PBEsol on HSE06 geometries predicts that a H–vacancy defect pair (H_i–V_Zn) in monoclinic InGaZnO4 (P2/m) (Ga and Zn ordered in rows, charge 0, spin 1/2, about C1 symmetry) (remark: this charge is never the stable one) has a net spin on all the Ga atoms of -0.01 electrons, a net spin on all the H atoms of 0.00 electrons, a net spin on all the In atoms of 0.00 electrons, a net spin on all the O atoms of 0.97 electrons and a net spin on all the Zn atoms of 0.04 electrons.

HSE06-D3(BJ)//r²SCAN+rVV10 gives an inhibitor layer of aniline (bound by aniline → C6H6N* + H*, opening a bond of the surface) on SiOCH, modeled as methylated amorphous SiO2 with 2.8 Si-CH3 and 1.4 OH per nm² (1.45 nm² cell) (remark: r2SCAN+rVV10 missed its lab check on layers' densities and losses; one patch of a glass that a learned potential made; sensitive to the site; the slab may have a lower form; this layer may not form) a saturation coverage (until sites run out or further molecules gain over 0.8 eV less than the first) of 3.4 molecules per nm².

DFT (PBEsol) predicts that wurtzite GaN doped with 25% Fe on the cation sites (stress-free, one quasi-random Ga36Fe12N48 cell) (remark: the same calculation in HSE06 missed its lab check; the atoms moved further after the cell was relaxed, which leaves some stress; an electronic state is unsure) has a calculated band gap (counting any defect levels) of 0.3 eV.

r²SCAN ΔSCF on r²SCAN+rVV10 geometries gives a surface N atom (bonded to H and Si, and to Ti of the adsorbate; accepting an H bond from N; 0.1 Å above the adsorbate-free surface's top heavy atom) beside intact adsorbed TiI4 on β-Si3N4(0001) surface with 6.0 NH2 and 6.0 NH groups per nm² (coverage 0.67 per nm²) (remark: its lab check passed, but had no case like this; a bond of the surface opens) a core-level N 1s binding energy (from the vacuum level of the adsorbate-free surface, calibrated to one measured line) of 400.85 eV, a core-level N 1s binding-energy shift (relative to the substrate's own line) of 0.43 eV, an initial-state part of the N 1s shift (relative to the substrate's own line) of 0.76 eV and a final-state (screening) part of the N 1s shift (relative to the substrate's own line) of -0.33 eV.

DFT (r2SCAN) gives diffusion of Cu-site Pd via Cu vacancies in cubic Cu (Fm-3m) (path: the lowest for long-range travel) a migration barrier of 0.95 eV.

r²SCAN ΔSCF on r²SCAN+rVV10 geometries predicts that a C atom (bonded to O and 2 C, and to 2 Mo of the surface) of intact adsorbed acetylacetone (enol) on bare Mo(110) (coverage 0.89 per nm²) (remark: not checked against measurements) has a core-level C 1s binding-energy shift (relative to C bonded to O and 2 C in gaseous Hacac, 1.31, 1.38 and 1.49 Å from its heavy neighbours, after adding the adsorbate-free surface's work function) of -2.11 eV, an initial-state part of the C 1s shift (relative to C bonded to O and 2 C in gaseous Hacac, 1.31, 1.38 and 1.49 Å from its heavy neighbours, after adding the adsorbate-free surface's work function) of 1.00 eV and a final-state (screening) part of the C 1s shift (relative to C bonded to O and 2 C in gaseous Hacac, 1.31, 1.38 and 1.49 Å from its heavy neighbours, after adding the adsorbate-free surface's work function) of -3.11 eV.

HSE06 ΔSCF on r²SCAN+rVV10 geometries predicts that a surface Si atom (bonded to Si and 2 Ge, and to Mo of the adsorbate; 0.1 Å below the adsorbate-free surface's top heavy atom) beside the adsorbed product of the step Si-H* + MoO2Cl2 → Si-MoO2Cl* + HCl on Si0.5Ge0.5(100)-(2×1), with one H on each dimer atom (coverage 0.82 per nm²) (remark: its lab check passed, but had no case like this; one random arrangement of the alloy; the product may have lower forms) has a core-level Si 2p3/2 binding energy (from the vacuum level of the adsorbate-free surface, calibrated to one measured line) of 104.03 eV and a core-level Si 2p3/2 binding-energy shift (relative to the substrate's own line) of 0.03 eV.

r²SCAN+rVV10//rev-vdW-DF2 predicts that CH2C(O)NC(ads) → CHC(O)NC(ads) + H(ads) on the Ru(10-15) surface (remark: not checked against measurements) has a reaction energy (each species adsorbed separately) of 0.17 eV.

HSE06 on r²SCAN+rVV10 geometries gives a free-standing (001) slab of polar orthorhombic (Pca21) HfO2 with 6 cation layers (polar axis c, with 1 × (F⁻ added on the positive face and O replaced by F on the negative face) per 26 Å² cell) (remark: not checked against measurements; the k-mesh can miss a band edge) an electron affinity (from the bulk band edge, polarization's positive face) of 1.36 eV and an electron affinity (from the bulk band edge, polarization's negative face) of 2.30 eV.

r²SCAN+rVV10 predicts that 1L-WS2 on 1L-MoS2 (R-type, AbA CaC) (sites lettered from the bottom, anions in capitals, strained to a common lattice, doped by two symmetric gates, carriers at 300 K, atoms held fixed) (remark: not checked against measurements) has an electronic free energy relative to AbA BcB stacking with 3×10¹³ holes per cm² of -0.67 meV per unit cell, an electronic free energy relative to AbA BcB stacking with 1×10¹³ holes per cm² of -0.82 meV per unit cell, an electronic free energy relative to AbA BcB stacking with 0.3×10¹³ holes per cm² of -0.88 meV per unit cell, an electronic free energy relative to AbA BcB stacking with no carriers of -0.91 meV per unit cell, an electronic free energy relative to AbA BcB stacking with 0.3×10¹³ electrons per cm² of -0.78 meV per unit cell and an electronic free energy relative to AbA BcB stacking with 1×10¹³ electrons per cm² of -0.47 meV per unit cell.

DFT (r2SCAN) gives a-Ga-Zn-O (Ga:Zn = 5:1) containing an O_i defect (charge -2, as an oxide ion, with O bonded to Ga at 1.97 Å, Ga at 1.98 Å, Zn at 1.99 Å, Zn at 2.06 Å) (remark: a learned potential made the glass) a highest harmonic wavenumber of the defect's atoms, with the host held of 544 cm-1 and a Bader charge of that O of -1.33 e.

ωB97M-V//r²SCAN+rVV10 predicts that CF3COOH on fluorinated α-Al2O3(0001), bridging F density 15.3 × 10¹⁴ cm⁻² (coverage 0.73 per nm², intact) (remark: not checked against measurements) has an adsorption energy (negative if bound) of -0.35 eV.

BEEF-vdW on rescaled rev-vdW-DF2 geometries gives a single S dopant replacing a host atom 3.1 Å under the W(100) surface (remark: the same calculation in rev-vdW-DF2 missed its lab check on pure metals) a substitution energy (S taken from gaseous H2S minus H2, W returned to solid W) of 2.34 eV and a segregation energy (from the like site 4.6 Å deep, negative if this site is favored) of -0.68 eV.

DFT (r2SCAN) predicts that 3.0×10²¹ cm⁻³ Al-doped SiC (polytype 4H, P63mc, Si-site dopant fraction 6.25%) (periodic array of neutral dopants, site beside 4 C (hexagonal), at the undoped r2SCAN lattice, site symmetry 3m, no spin-orbit coupling) (remark: not checked against measurements; another form is close in energy, and other methods may prefer it) has a spectral weight kept by the unfolded band (at the Fermi surface) of 67 %, a share of the band on Al (at the Fermi surface) of 7.3 % and a share of the band on the replaced atom before doping (at the Fermi surface) of 1.7 %.

r²SCAN+rVV10 gives SiH2I2 on a clean silicon (100) surface, p(2×2) reconstruction with asymmetric (buckled) dimers (coverage 0.85 per nm², intact) (remark: at best metastable, as a reacted form is lower in r2SCAN+rVV10) a deformation energy of the surface of 0.12 eV, a deformation energy of the adsorbate of 0.05 eV, an interaction energy of the deformed adsorbate and surface of -0.99 eV, a nonlocal dispersion term of the adsorption energy of -0.35 eV, a zero-point energy change on adsorption of 0.00 eV and a highest harmonic wavenumber of the adsorbate of 2293 cm-1.

r²SCAN+rVV10 predicts that the reaction Ru(acac)3 → Ru(acac)2* + acac* (Ru(acac)3 = tris(acetylacetonato)ruthenium) on amorphous TiO2 with 4.1 OH per nm² (1.46 nm² cell) (remark: this method missed its lab check on barriers; one patch of a glass that a learned potential made) has a transition-state energy (relative to the separated reactants) of -0.06 eV.